Calculated properties

* cubic MnCo2Al intermetallic (Fm-3m, #225), (1 1 0) surface, 4.0 Å thick film: PBEsol+DMFT largest lasting moment of a d shell in the paramagnet 3.148 μB, largest instantaneous moment of a d shell 3.399 μB